Calculated properties

With r2SCAN+rVV10, we obtain for a C atom (in C2H5; bonded to 2 H and C, and to Ga of the surface) of reacted AlEt3 (split into C4H10Al (on O) and C2H5 (on Ga)) on non-crystalline InGaZnO4 carrying 6.9 OH per nm² of surface (coverage 0.86 per nm²) (remark: one small patch, and a learned potential made the glass; the surface is metastable, as it has a lower form; other products may be lower) a shortest bond length C-H of 1.09 Å, a longest bond length C-H of 1.10 Å, a bond length C-C of 1.53 Å, a bond length C-Ga (to the surface) of 1.97 Å and a height above the adsorbate-free surface's top heavy atom of 0.0 Å.
With r2SCAN ΔSCF on r2SCAN+rVV10 geometries, we obtain for a C atom (in CH3In; bonded to 3 H and In) of reacted InMe3 (split into CH3In (on Ru) and 2 × CH3 (on Ru)) on clean Ru(0001) surface (coverage 0.99 per nm²) (remark: its lab check passed, but had no case like this; other products may be lower; the hole is probably overscreened in this small cell; a charge-transfer final state, so the main line may lie higher) a core-level C 1s binding energy (from the Fermi level, calibrated to one measured line) of 283.70 eV.
Calculations on Pd on the Ru site (Pd_Ru) in B2 RuAl in Pm-3m with RPBE (remark: not checked against measurements) yield an isotropic principal value of the elastic dipole (positive if it expands the crystal) of 1.5 eV.
With LAK on r2SCAN geometries, we obtain for an In atom (bonded to 5 O at 2.07 to 2.25 Å) in amorphous mixed oxide of indium, gallium and zinc in the atomic proportions 1:1:2 (defect-free, quenched sample 6) (remark: such values missed their lab check, which had only other elements; a learned potential made the glass; the sign means little, as η is near 1) a quadrupole coupling C_Q of ¹¹⁵In of 210 MHz.
Calculations on an interstitial H atom next to a missing Si atom (H_i–v_Si) in α-quartz SiO2 (charge +1, spin 1, about C1 symmetry, nucleus: Si with 4 O at 1.58 to 1.69 Å, 3.9 Å from the atom with the most spin) with HSE06 hybrid DFT yield a net spin on the atom (in its Voronoi cell) of 0.000 electrons.
Calculations on the reaction SiCl3CH3* → CH3* + SiCl3* on Ir(111) with r2SCAN+rVV10//rev-vdW-DF2 (remark: not checked against measurements) yield a reaction energy (each species adsorbed separately) of -1.24 eV.
Calculations on an interstitial Li atom (Li_i) in MgO (charge +1) with r2SCAN meta-GGA yield an on-site force constant of Li (in any direction) of 14.6 eV/Å².
Calculations on a Cl atom (in AlCl2; bonded to Al; one of 2 alike) of the adsorbed product of the step Si-H* + AlCl3 → Si-AlCl2* + HCl on H-covered Si(100)-p(2×1) with all dimers doubly occupied (one H per dimer Si) (coverage 0.85 per nm²) with r2SCAN ΔSCF on r2SCAN+rVV10 geometries (remark: its lab check passed, but had no case like this; the product may have lower forms) yield a core-level Cl 2p3/2 binding energy (from the vacuum level of the adsorbate-free surface, calibrated to one measured line) of 204.25 eV.
Calculations on gaseous AlF2 (name: aluminium difluoride) with PBE0-D3(BJ)//ωB97X-D3(BJ) yield an adiabatic ionization energy of 8.80 eV.
Calculations on yttrium-substituted ZrO2 in the ferroelectric o-phase (Pca21) with a cation doping level of 6.25%, a compensating vacancy concentration of 1.56% of O sites and sequential dopant filling of adjacent (001) cation layers (stress-free, Zr30Y2O63 cell, uniform polarization reversal with the polar and spacer layers swapping roles) with DFT-LDA (remark: the same calculation in r2SCAN+rVV10 missed its lab check; real films switch at far lower fields) yield an intrinsic coercive field from the path's steepest slope (forward) of 9.2 MV/cm and an intrinsic coercive field from the path's steepest slope (backward) of 5.2 MV/cm.
Calculations on gaseous TaCl (name: tantalum monochloride) with PBE0-D3(BJ)//ωB97X-D3(BJ) (remark: not checked against measurements; a ground state's spin is unsure) yield a vertical electron affinity of 1.18 eV and an adiabatic electron affinity of 1.23 eV.
With BEEF-vdW on rescaled rev-vdW-DF2 geometries, we obtain for Zr in place of one Si atom 3.0 Å below the Si-terminated NiSi2(111) surface (remark: the same calculation in rev-vdW-DF2 missed its lab check on pure metals) a substitution energy (Zr taken from solid Zr, Si returned to solid Si) of -0.18 eV and a segregation energy (from the like site 4.6 Å deep, negative if this site is favored) of -0.34 eV.
Calculations on wurtzite AlN co-doped with Ca (16.7% of cation sites) and Ti (16.7% of cation sites) ((0001) film at -2% biaxial strain, one quasi-random Al32Ca8Ti8N48 cell, single domain) with r2SCAN+rVV10 yield a clamped-ion piezoelectric constant e33 of -0.69 C/m², an internal-strain part of the piezoelectric constant e33 of 1.82 C/m² and a clamped-ion elastic constant C33 of 405 GPa.
Calculations on the reaction Mg(NH2)2(g) + e⁻ → Mg(NH2)⁺(g) + NH2⁻(g) + e⁻ with PBE0-D3(BJ)//ωB97X-D3(BJ) (remark: not checked against measurements) yield a thermochemical threshold energy at 0 K of 10.05 eV.
With r2SCAN meta-GGA, we obtain for an O atom (bonded to 1 In and 3 Zn; 3.02 Å from the defect) at an O vacancy holding one H (charge -1; as H on metal; the missing O was bonded to 4 In; nearest metals In at 1.7 Å, In at 2.2 Å, In at 2.3 Å, In at 2.6 Å and In at 3.7 Å) in amorphous mixed oxide of indium, gallium and zinc in the atomic proportions 5:1:6 (remark: such values missed their lab check; a learned potential made the glass; it may ionize in a larger cell; metals trap two of the electrons, and in HSE06 such forms are almost never as stable as charge +1; the sign means little, as η is near 1) a quadrupole coupling C_Q of ¹⁷O of -1.38 MHz and a field-gradient asymmetry η of 0.97.
Calculations on a Ga atom (bonded to 4 O at 1.84 to 1.87 Å) in amorphous In-Ga-Zn oxide (In:Ga:Zn = 1:4:1) (defect-free, quenched sample 1) with LAK on r2SCAN geometries (remark: such values missed their lab check; a learned potential made the glass) yield a quadrupole coupling C_Q of ⁷¹Ga of 24.3 MHz.
Calculations on Zr on Cd's site in wurtzite CdS in P63mc with HSE06 hybrid DFT yield an emission width at 300 K (hole capture at charge +1) of 0.36 eV.
Calculations on an O atom (bonded to 2 In and 1 Ga; 3.59 Å from the defect) at an O vacancy holding two H (charge +2; as one H on metal and a hydroxyl; the missing O was bonded to 2 In, 1 Ga and 1 Zn; nearest metals Ga at 1.8 Å, In at 2.2 Å, Zn at 2.5 Å, In at 2.5 Å and In at 3.6 Å) in amorphous mixed oxide of indium, gallium and zinc in the atomic proportions 2:3:1 with r2SCAN meta-GGA (remark: such values missed their lab check; a learned potential made the glass) yield a quadrupole coupling C_Q of ¹⁷O of 5.89 MHz and a field-gradient asymmetry η of 0.34.
With ωB97M-V/C-PCM//B3LYP-D4, we obtain for the H3O⁺-assisted aqueous reaction of HF with the low-k SiOCH model cluster Si(CH3)2(OH)-OSi(OH)3 that breaks the Si–O bond (3 further explicit waters, etchant at 1 mol/L, its parts already together, direct path with no adduct) (remark: this method missed its lab check; the change with temperature is unreliable; a lower path may exist) a log10 of the Eyring rate per bond in s⁻¹ (80 °C, 1 mol/L of preassociated etchant) of -1.4.
Calculations on gaseous Cu(dmap) (name: (1-dimethylamino-2-propoxo)copper) with binary-encounter-Bethe (BEB) theory on Hartree-Fock orbitals with an ωB97M-V threshold (remark: not checked against measurements; its ionization threshold is unsure; Hartree-Fock's electronic state may differ from DFT's) yield a total electron-impact ionization cross section at 50 eV of 16.8 Å², a total electron-impact ionization cross section at 70 eV of 18.7 Å², a total electron-impact ionization cross section at 100 eV of 19.1 Å², a total electron-impact ionization cross section at 200 eV of 16.5 Å², a total electron-impact ionization cross section at 500 eV of 10.5 Å² and a total electron-impact ionization cross section at 1000 eV of 6.60 Å².
Calculations on TiI4/CoSi2(111), clean surface, Si-Co-Si trilayer termination (coverage 0.91 per nm², intact) with r2SCAN+rVV10 (remark: partly dissociated, with a bond stretched by over 18%; at best metastable, as a reacted form is lower in r2SCAN+rVV10) yield a net Bader charge on the adsorbate of -0.01 e and a work function change on adsorption of -0.47 eV.
Calculations on the initial uptake of Mo(CO)6 after the inhibitor trichloro(propyl)silane (100 Pa; a full layer wherever it stays) on bare W(110) vs. amorphous Si3N4 (4.3 nm⁻² NH2, 4.3 nm⁻² NH) (precursor at 10 Pa) with transition-state theory on optB88-vdW//r2SCAN+rVV10 (no better than guessing on published processes) (remark: r2SCAN+rVV10 missed its lab check on sticking probabilities; first steps on ideal surfaces, not a film's selectivity; one patch of a glass that a learned potential made; the slab has a lower form; this approach missed its lab check on selectivity; uptake on Si3N4 may be too low; uptake on W(110) is rough) yield a log10 of the uptake rate on W(110) over that on Si3N4 (150 °C) of 24.7 and a log10 of the uptake rate on W(110) over that on Si3N4 (250 °C) of 20.8.
Calculations on an O atom (bonded to 1 In and 3 Ga; 2.81 Å from the defect) at interstitial H (charge -1; as H on metal; nearest metals Ga at 1.5 Å, In at 1.9 Å, In at 3.1 Å, Ga at 3.2 Å and Ga at 3.2 Å) in amorphous In-Ga oxide (In:Ga = 1:1) with LAK on r2SCAN geometries (remark: such values missed their lab check; a learned potential made the glass; usually not the lowest form at this charge) yield a quadrupole coupling C_Q of ¹⁷O of -2.60 MHz.
Calculations on the reaction HCl* → Cl* + H* on Si-terminated hexagonal MoSi2(10-11) with rev-vdW-DF2 (remark: not checked against measurements) yield a reaction energy (each species adsorbed separately) of -1.51 eV.
With optB88-vdW//rev-vdW-DF2, we obtain for the reaction Ni(dmap)* → Ni(CH3N(CH2)CH2CH(CH3)O)* + H* on Ni(111) (dmap: 1-dimethylamino-2-propoxide) (remark: the same calculation in rev-vdW-DF2 missed its lab check) an activation barrier from the adsorbed reactant of 1.30 eV.
With HSE06 on r2SCAN geometries, we obtain for an In atom (bonded to 6 O at 2.13 to 2.60 Å) in amorphous In-Ga-O with In:Ga = 3:1 (defect-free, quenched sample 2) (remark: such values missed their lab check, which had only other elements; a learned potential made the glass) a quadrupole coupling C_Q of ¹¹⁵In of 278 MHz.
Calculations on the reaction [CH3S]* + Mo(CO)6 → [CH3S]Mo(CO)5* + CO at a full inhibitor layer of methanethiol (bound by MeSH → CH3S* + ½ H2; 7.8 per nm²), less one molecule per cell, on clean Mo(110) surface (1.54 nm² cell) with rev-vdW-DF2//r2SCAN+rVV10 (remark: not checked against measurements; the top may be a constrained point on the way into the layer) yield a transition-state energy (relative to the separated reactants) of 0.80 eV.
With RPBE, we obtain for one Ru adatom on 0.25 ML I/Cu(100) (remark: not checked against measurements; the added element's arrangement is assumed) a hopping diffusion barrier in the easiest direction of 0.726 eV.
Calculations on an N atom (bonded to C and N, and to Si of the surface) of intact adsorbed benzotriazole on bare NiSi(010), in the setting Pnma, whose b is the shortest axis (coverage 0.89 per nm²) with r2SCAN on r2SCAN+rVV10 geometries (remark: the thin slab distorts; the surface is metastable, as it has a lower form) yield a Bader charge of N (ground state) of -1.10 e, a Bader charge of N (with the core hole, counting its charge) of -1.04 e and an adsorbate's gain of Bader electrons with the core hole (which overstates the charge transfer) of 0.60.
With optB88-vdW//rev-vdW-DF2, we obtain for RhCl3 adsorbed on Si-terminated MnP-type RhSi(011) (axes b < a < c) (remark: the same calculation in rev-vdW-DF2 missed its lab check; some starts fell apart, so it may be short-lived) an adsorption energy (negative if bound) of -4.83 eV and a formation energy (against Rh(s), HCl(g) and H2(g)) of -2.39 eV.
Calculations on wurtzite GaN with Gd on 8.33% of the cation sites ((0001) film at -2% biaxial strain, one quasi-random Ga44Gd4N48 cell) with r2SCAN meta-GGA (remark: not checked against measurements) yield a lattice constant a of 3.177 Å and a lattice constant c of 5.299 Å.
With CCSD(T)//ωB97X-D3(BJ), we obtain for the gas-phase dissociative ionization e⁻ + MnBr2 → MnBr⁺ + Br + 2 e⁻ (remark: not checked against measurements) a thermochemical threshold energy at 0 K of 11.70 eV.